Simulation summary

Task: estimate the r²SCAN+U result for rhombohedral SrNi(SeO4)2 (space group R-3).
Answer: site moments (Ni) 1.73 μB

Q: What does r²SCAN+rVV10 give for Fr2NbIBr5 (space group I4mm)?
A: The site moments (Nb) is 0.70 μB.

Q: What does r²SCAN+U give for orthorhombic Cu3TiF8 (space group C222)?
A: The site moments (Ti) is -0.07 μB.

Task: estimate the r²SCAN+rVV10 result for monoclinic Rb3La2PuS6 (space group C2/m).
Answer: site moments (Pu) 4.74 μB

Task: estimate the DFT-r2SCAN result for La2AgMnSe5 (space group Cmcm).
Answer: site moments (Ag) -0.04 μB and site moments (Mn) 4.06 μB

Q: What does r²SCAN+U give for hexagonal RbV3F9 (space group P6/mmm)?
A: The site moments (V) is 1.79 μB.

Task: estimate the r²SCAN+rVV10 result for monoclinic AgNp2I8 (space group C2/m).
Answer: site moments (Ag) -0.15 μB and site moments (Np) 3.80 μB

Task: estimate the r²SCAN+U result for rhombohedral Sr4CoO6 (space group R-3c).
Answer: site moments (Co) 1.18 μB and site moments (O) -0.04 μB

Task: estimate the DFT-r2SCAN result for filled skutterudite CeOs4Sb12.
Answer: site moments (Ce) 1.00 μB and site moments (Os) -0.10 μB
Experiment gives CeOs4Sb12 (Im-3) an ordered moment of 0.07 μB (skutterudite, for Ce, 0.1 K, neutron diffraction).

Task: estimate the r²SCAN+rVV10 result for monoclinic RbK3Pd2As2 (space group Pm).
Answer: site moments (Pd) 0.16 μB

Task: estimate the r²SCAN+rVV10 result for RbAgPu2S4 (space group Cmcm).
Answer: site moments (Pu) 4.74 μB

Task: estimate the DFT-r2SCAN result for cubic Ti4Cu2O (space group Fd-3m).
Answer: site moments (Cu) 0.07 μB

Q: What does r²SCAN+U give for orthorhombic Ag2CuF5 (space group Pbam)?
A: The site moments (Ag) is 0.30 μB and the site moments (Cu) is 0.84 μB.

Task: estimate the DFT-r2SCAN result for rhombohedral Ag7VF12 (space group R-3).
Answer: site moments (V) 0.29 μB

Q: What does DFT-r2SCAN give for orthorhombic RbLiPu2S4 (space group Cmcm)?
A: The site moments (Pu) is 4.73 μB.

Q: What does r²SCAN+U give for YCr2MoO6 (space group R3)?
A: The site moments (Mo) is -1.71 μB.

Task: estimate the DFT-r2SCAN result for tetragonal CoPdAl2 (space group P4/mmm).
Answer: site moments (Co) 1.22 μB and site moments (Pd) 0.07 μB

Q: What does DFT-r2SCAN give for tetragonal FeNi2RhN (space group P4/mmm)?
A: The site moments (Fe) is 2.86 μB, the site moments (Ni) is 0.57 μB and the site moments (Rh) is 1.00 μB.

Task: estimate the DFT-r2SCAN result for rhombohedral Cs6NpO6 (space group R-3).
Answer: site moments (Np) 1.05 μB and site moments (O) -0.05 μB

Q: What does DFT-r2SCAN give for monoclinic Eu2TiF8 (space group C2/m)?
A: The site moments (Eu) is 6.43 μB and the site moments (Ti) is 0.55 μB.

Task: estimate the r²SCAN+rVV10 result for hexagonal Ca6SiBi2 (space group P-62m).
Answer: site moments (Si) -0.06 μB

Q: What does DFT-r2SCAN give for tetragonal Cr2Mn2Fe2GeSi (space group P-4m2)?
A: The site moments (Mn) is 3.32 μB and the site moments (Fe) is 2.61 μB.

Q: What does r²SCAN+U+rVV10 give for monoclinic KYCrCl6 (space group C2/c)?
A: The site moments (Cr) is 3.46 μB.

Task: estimate the r²SCAN+rVV10 result for triclinic C10H8CuN2O6V2 (space group P-1).
Answer: site moments (Cu) 0.66 μB

Q: What does DFT-r2SCAN give for hexagonal Gd(CO3)F (space group P-62m)?
A: The site moments (Gd) is 6.87 μB.

Q: What does DFT-r2SCAN give for cubic Fr2NaMgF6 (space group Fm-3m)?
A: The site moments (Fr) is 0.08 μB and the site moments (F) is 0.14 μB.

Q: What does DFT-r2SCAN give for orthorhombic Sc2Ag2Al (space group Cmmm)?
A: The site moments (Sc) is 0.14 μB.

Task: estimate the DFT-r2SCAN result for orthorhombic V6FeRu5 (space group Immm).
Answer: site moments (Fe) -2.61 μB

Task: estimate the DFT-r2SCAN result for tetragonal V4CrMn (space group P4/mmm).
Answer: site moments (Cr) 0.76 μB and site moments (Mn) -0.83 μB

Task: estimate the DFT-r2SCAN result for Ta2Mn5AlB2 (space group P4/mbm).
Answer: site moments (Ta) -0.39 μB, site moments (Al) -0.04 μB and site moments (B) -0.13 μB

Task: estimate the DFT-r2SCAN result for TiFe6Si6 (space group P6/mmm).
Answer: site moments (Ti) 0.25 μB

Q: What does r²SCAN+U give for orthorhombic Tl2SnVF6 (space group Pmmn)?
A: The site moments (V) is 2.23 μB.